Calculated properties

IrBaGeO6 (P312) / GGA-PBEsol (remark: not the ground state; doubtful) / volume: 14 Å3/atom
Co8Mo (I4/mmm), (001) slab, d_slab = 3.5 Å / PBEsol+SOC (remark: doubtful) / surface energy γ: 3.0 J/m²